Task: estimate the r2SCAN meta-GGA result for Ca replacing Ta in TaN in P-6m2, #187 (remark: not checked against measurements; a structure wasn't relaxed in its final electronic state).
Answer: heat of solution of calcium (references: bulk Ca and bulk Ta) 2.87 eV

Task: estimate the r2SCAN meta-GGA result for an O atom (bonded to 2 Ga and 1 Zn; 2.57 Å from the defect) at an O vacancy with one H 3.9 Å away (charge -1; as H on metal; the missing O was bonded to 1 In, 2 Ga and 1 Zn; the metals nearest to the vacant site are Zn at 1.5 Å, Ga at 1.8 Å, Ga at 2.1 Å, Zn at 2.6 Å and In at 3.6 Å) in amorphous phase of In-Ga-Zn-O with 2:3:1 cation stoichiometry (remark: such values missed their lab check; a learned potential made the glass; metals trap two of the electrons, and in HSE06 such forms are almost never as stable as charge +1; the sign means little, as η is near 1).
Answer: oxygen-17 quadrupolar coupling C_Q 3.16 MHz and asymmetry ηQ of the quadrupole coupling tensor 1

Q: What does PW6B95-D3(BJ)//ωB97X-D3(BJ) give for the gas-phase proton-transfer reaction W(CH3)4(NH2)2 + NH3 → W(CH3)3(NH2)3 + CH4 (remark: the same calculation in ωB97M-V missed its lab check on activation energies)?
A: The Δ‡H at 298 K (singlet PES, referenced to separated reactants) is 59.0 kJ mol⁻¹.

Q: What does DD-PBE0 on HSE06 geometries give for an interstitial Ni atom next to Zn at a substitutional site in diamond cubic Si in Fd-3m, #227 (0 charge state, spin-1, near-C_3v symmetry) (remark: the ground state is unsure)?
A: The N↑ − N↓ summed over all Ni atoms is 0.61 electrons, the N↑ − N↓ summed over all Si atoms is 1.21 electrons and the N↑ − N↓ summed over all Zn atoms is 0.17 electrons.